DFT results

| crystal | space group | system | method | result |
|---|---|---|---|---|
| magnesia (MgO) | - | Co interstitial (Co$_\text{i}$) | hybrid DFT (HSE06) | transition level above valence band (0/-1) 6.44 eV; transition level below conduction band (0/-1) 0.10 eV |
| MgSeO4 | Cmcm | neutral Mg vacancy, Mg-rich | DFT (r2SCAN) | formation energy 10.29 eV |